DFT results

r2SCAN meta-GGA predicts that the (1 1 0) face of tetragonal Mg$_5$Pd$_4$Sn in P4/mmm (6.6 Å film) has an electronic density of states near the Fermi level (within about 0.2 eV) of 0.410 states/eV per atom. DFT (PBEsol) predicts that the W$_{\mathrm{Pu}}$ defect in B1 plutonium monoantimonide (12.5% W) has a unit-cell edge length a of 6.060 Å, an average distance from the dopant site to its 6 nearest neighbors of 2.843 Å and a change in average atomic volume of -4.619 %.